First-principles data

Formula & Symmetry & Case & Theory & Remark & Result \\
\hline
OH-terminated m-HfO₂(1̄11) (terminal OH: 2.3 nm⁻², bridging OH: 2.3 nm⁻²) & - & O atom (in GaHO; bonded to H and Ga, and to Hf of the surface) of the adsorbed product of the step O-H* + O-Ga(OH)2* → (O)2Ga(OH)* + H2O (earlier: GaMe3 binds at O-H and loses Me as CH4, then H2O replaces the grafted group's Me with OH, releasing CH4 (twice)), at a coverage of 0.76/nm² & HSE06 ΔSCF on r²SCAN+rVV10 geometries & not checked against measurements; the product may have lower forms & shift in O 1s core ionisation energy relative to oxygen attached to 2 H in H₂O gas -2.52 eV \\
a shorted capacitor of polar (Pca21) ZrO2 (001) between O-ended RuO2(100) electrodes & - & 8 cation planes thick, rutile RuO2 strained to fit the film, abrupt single-domain model, polarization counted from cubic fluorite, polarized from bottom to top, with one O moved from the film's outermost layer into the electrode at the bottom interface, one per 80 Å², neutral cell & r²SCAN+rVV10 & not checked against measurements; an electrode reconstructed; the film's middle turned into the tetragonal phase & relaxed d_min(vac–Zr) 2.18 Å; relaxed d_min(vac–Ru) 2.00 Å; relaxed d_min(vac–O) 2.12 Å; relaxed distance from the displaced O to its nearest Ru neighbor 1.97 Å; distance from the moved O to the nearest O (after relaxation) 1.40 Å \\
corundum (Al₂O₃) & - & Y(Al)-Y(Al) pair, charge +1, spin 1/2, about C1 symmetry, nucleus: Al with 6 O at 1.82 to 2.01 Å, 2.01 Å from the atom with the most spin & DFT-HSE06 & the isotropic part lacks core polarization & smallest-magnitude principal component of A(²⁷Al) -8.73 MHz; intermediate-magnitude principal component of A(²⁷Al) -14.7 MHz; largest-magnitude principal component of A(²⁷Al) -14.8 MHz \\
the gas-phase dissociative ionization e⁻ + Cu(allyl)2 → Cu(allyl)⁺ + allyl + 2 e⁻ & - & - & CCSD(T)//ωB97X-D3(BJ) & not checked against measurements & thermochemical onset at 0 K 9.01 eV \\
clean Ir(111) & - & band of the torsion of CH3 bonded to N (4 modes per cell) at the reacting site after the step Hf(NMe2)4 → Hf(NMe2)3* + NMe2*, cell area 1.0 nm² & r²SCAN+rVV10 & such values missed their lab check in r2SCAN+rVV10; the product may have lower forms & position of the band's lowest-lying mode in the harmonic approximation 307 cm⁻¹; highest harmonic normal-mode frequency within the band 357 cm⁻¹ \\
wurtzite BeO & P63mc & interstitial Mo, in the lowest form on its migration path & DFT-HSE06 & the supercell may bias an open shell's anisotropy; not checked against measurements & lowest principal value of the defect elastic dipole, q = +2, Fermi energy at the valence-band maximum (expansion positive) 22.7 eV; second-largest principal value of the elastic dipole tensor Pij at q = +2 with the Fermi level at the valence band edge (positive sign for expansion) 25.2 eV; largest principal elastic dipole component, q = +2, Fermi level referenced to and set at the VBM (positive sign for lattice dilation) 52.8 eV \\
diamond cubic Si & No. 227 & Ag(Si)-Hᵢ pair, charge 0, spin 1, about C3v symmetry, nucleus: Si with 1 H at 1.49 Å and 3 Si at 2.33 Å, 4.29 Å from the atom with the most spin & r²SCAN on HSE06 geometries & not fully relaxed & spin density integrated over the atom's Voronoi cell 0.006 electrons \\
amorphous oxide of Ga and Zn in the atomic ratio 1:5 & - & O atom (bonded to 4 Zn; 3.74 Å from the defect) at interstitial H (charge -1; as a hydroxyl; nearest metals Zn at 2.5 Å, Zn at 2.5 Å, Zn at 2.6 Å, Zn at 2.6 Å and Zn at 2.9 Å) & HSE06 on r²SCAN geometries & such values missed their lab check; a learned potential made the glass; it may ionize in a larger cell; metals trap two of the electrons, and in HSE06 such forms are almost never as stable as charge +1; includes a lasting rearrangement of the glass & oxygen-17 quadrupolar coupling C_Q -2.10 MHz \\